{"formula": "hexagonal ZrSiC₂", "sg": "P6₃mc", "xc": "rVV10", "reciprocal of the direction-averaged inverse hole effective mass [m0]": 0.240}
{"formula": "Fe3Co2Pd", "sg": "P4/mmm", "case": "on the lattice of Fe3Co2Ni", "xc": "GGA-PBEsol", "mean NN distance [angstrom]": 2.391, "average distance from the Pd site to its 14 nearest neighbors [angstrom]": 2.658}